Computed values

1. (0 1 0) GdRu2B2 surface (space group #70), 4.4 Å thick film: HSE06 average DOS within approximately ±0.2 eV of the Fermi level 0.467 states/eV per atom, spin polarization P close to the Fermi level 2.57 %, maximum spin magnetic moment on a single atom 7.063 μ_B
2. TlZnCl3 (space group C2/m), (001) surface, 4.9 Å film: r2SCAN ionization potential (IP) 7.43 eV
3. (1 0 0) ZrIrCu surface (space group #63), 8.4 Å thick film: vdW-DF3-opt1 WF 4.58 eV
4. GeSi2C3 (space group #8), neutral Ge_C (site 1 of 3), 54-atom supercell, elemental reference states: HSE06 ΔEf 1.93 eV
5. (1 0 0) MnCoZn2 surface (space group #139), 7.3 Å thick film: SOGGA calculated bandgap 0.00 eV
6. Al4NPAs2 (space group #25): revTPSS average DOS within approximately ±0.4 eV of the Fermi level 0.046 states/eV per atom
7. (10-10) MgSc2N surface (space group #194), 8.3 Å thick film: LDA (remark: doubtful: it includes the strain energy of another functional's geometry) surface energy per unit area 1.58 J/m²
8. (11-20) MgPb2S3 surface (space group #164), 12.0 Å thick film: MS1 (remark: doubtful: the cells may differ in a second way, such as a distortion that only some of them made, so their differences needn't come from the stated change) CBM depth below vacuum 3.18 eV
9. Ca2AuGe2 (space group C2/m), (010) surface, 6.6 Å film: HSE06 average DOS within approximately ±0.2 eV of the Fermi level 0.411 states/eV per atom
10. CaSb (space group #194): LDA average volume per atom 30.4 Å³ per atom
11. TlSe-type InGaTe2 (space group #140), P_In, site fraction 1/8: MS-PBEl (remark: doubtful: the moment doesn't fit the electron count, so bands are partly filled on this k-mesh) net spin magnetisation per cell 1.75 μ_B, maximum spin magnetic moment on a single atom 0.572 μ_B
12. MnRuSe2 (space group P-4m2), sheet, 1 layer: rVV10 cleavage energy 0.48 J/m²
13. Fe6Ge2P (space group #189): PBEsol average DOS within approximately ±0.2 eV of the Fermi level 0.819 states/eV per atom, spin polarization P close to the Fermi level -80.22 %, VRH shear modulus G 81.57 GPa, E_Hill 216.2 GPa, elastic tensor component C11 325.4 GPa, elastic tensor component C12 163.4 GPa
14. Pb4SnS5 (space group #12): HISS+SOC (remark: doubtful) me* 0.08 m₀
15. (1 1 0) MgAgBi surface (space group #216), 11.7 Å thick film: r2SCAN surface energy per unit area 0.56 J/m²
16. (1 0 0) CdZnO2 surface (space group #33), 14.7 Å thick film: r2SCAN+rVV10 surface energy per unit area 1.14 J/m²
17. (11-20) Mg2Cd3SSe4 surface (space group #160), 4.2 Å thick film: r2SCAN calculated bandgap 2.83 eV
18. GaAl3P3Sb (space group #8): r2SCAN average volume per atom 22.5 Å³ per atom
19. (1 0 0) YNi2Zn4 surface (space group #139), 9.5 Å thick film: HISS (remark: doubtful: it includes the strain energy of another functional's geometry) surface energy per unit area 1.25 J/m²
20. HfSn2SiO8 (space group #71): MACE-MPA-0+D3(BJ) (machine-learned potential) formation enthalpy -2.52 eV per atom
21. (1 0 0) copper indium sulfide surface (space group #62), 12.8 Å thick film: HSE06 ionization potential (IP) 6.46 eV; vs measured: CuInS2 (I-42d): ionisation energy = 5.05 eV
22. Ta3W3Mo (space group #8), Bi_W (site 1 of 3), site fraction 1/12: PBEsol+DMFT max. long-lived d moment (PM state) 0.118 μ_B, largest unscreened (instantaneous) d-shell local moment 1.759 μ_B
23. Pb3S2Se (space group #71): HSE06 calculated bandgap 0.81 eV
24. FeRh4Si2 (space group #166): SOGGA average DOS within approximately ±0.2 eV of the Fermi level 0.365 states/eV per atom, spin polarization P close to the Fermi level -1.95 %, maximum spin magnetic moment on a single atom 3.046 μ_B